Computed values

When the (010) surface of Zr2NiZnGe2 (Immm) (5.7 Å film) is calculated with GGA-PBEsol, the mean nearest-neighbor separation is 2.573 Å, the distance between the top and bottom atomic planes of the slab is 4.113 Å and the shortest nearest-neighbor distance is 2.466 Å.

When neutral copper on the selenium site in Cu3Se2 (Cm) (30-atom host supercell) is calculated with GGA-PBEsol (remark: doubtful), the N(E) within ~0.4 eV of E_F is 0.475 states/eV per atom.

We ran LDA on Bi substituting for Si (site 4 of 4) in TiSiC2 (P3m1) (1 in 12) (remark: doubtful: it includes the strain energy of another functional's geometry) and found that its substitutional energy is 4.1 eV.

When the (010) surface of Li2RuSb2 (Cmcm) (14.0 Å film) is calculated with LDA, the surface energy σ is 0.2 J m-2.

We ran rev-vdW-DF2 on a sheet of WMoSe4 (C2/m) (2 layers) and found that its E_vac − E_VBM is 5.2 eV.

We ran r²SCAN on neutral lithium at an interstitial site in HfZrTiGeO8 (I-4) (relative to the pure elements, supercell of 24 atoms) (remark: doubtful: it includes the strain energy of another functional's geometry) and found that its ΔE_f is 0.6 eV.

When AlGa2B3N3P3 (P-62m) is calculated with PBE+D3(BJ), the volume per atom is 15 Å³ per atom.

When a (010)-oriented orthorhombic indium(II) sulfide surface (Pnnm) (t_film = 16.0 Å) is calculated with GGA-PBEsol, the surface energy σ is 0.8 J m-2.